Computed values

free pair of neutral zirconium and lutetium atoms, lowest state found, E(AB) − E(A) − E(B) / scalar-relativistic MP2 (remark: not checked against measurements; less sure, as one determinant describes the pair poorly) / two-body interaction energy at 2 Å separation: -0.086 eV / two-body interaction energy at 2.2 Å separation: -0.741 eV